Simulation summary

Task: estimate the HSE06 result for the (10-11) facet of Nb3N2 (R-3c) (6.5 Å thick layer).
Answer: WF 3.18 eV

Q: What does LDA give for the (110) facet of Nb2CN (Cmc21) (8.2 Å thick layer)?
A: The WF is 3.35 eV.

Task: estimate the MS0 result for the (11-20) facet of Al3Cu2Ni2 (R3m) (6.7 Å thick layer).
Answer: WF 4.29 eV

Task: estimate the HISS+SOC result for a slab cut parallel to the (010) plane of Pd3MgP (thickness t ≈ 8 Å (ordered-cell indices), Zn substitution at the outermost Mg sites).
Answer: WF 4.98 eV

Q: What does SOGGA give for the (110) facet of Fe4TaHf5 (P4/mmm) (8.8 Å thick layer)?
A: The WF is 4.22 eV.

Q: What does LDA give for a slab cut parallel to the (100) plane of CuHfSi2 (roughly 7 Å in thickness, outermost Cu sites occupied by Au)?
A: The WF is 4.92 eV.

Q: What does HSE06 give for a slab cut parallel to the (10-10) plane of Au4Y2Mg3 (thickness t ≈ 8 Å (ordered-cell indices), Ag substitution at the outermost Au sites)?
A: The WF is 3.34 eV.

Q: What does HSE06 give for the (010) facet of ordered CdS0.75Se0.25 (C2/m) (5.8 Å thick layer)?
A: The WF is 5.11 eV.